Simulation summary

the 180° domain wall on (11-20) in wurtzite BN, the armchair inversion boundary, at +2% biaxial strain across the polar axis
functional: r2SCAN+rVV10
remark: this method missed its lab check
expansion normal to the domain wall: 3 pm

180° ferroelectric domain wall lying in the (21-30) plane of wurtzite GaN, IDB* structure, kink-kink separation 2.5 cells, kink-mediated wall motion using the existing kinks, ε_biax = +4% (⊥ polar axis)
functional: r2SCAN+rVV10
remark: this method missed its lab check
expansion normal to the domain wall: 6 pm

180° ferroelectric domain wall lying in the (10-10) plane of wurtzite MgTe, IDB*-type zigzag inversion domain boundary
functional: r2SCAN+rVV10
remark: this method missed its lab check
expansion normal to the domain wall: 7 pm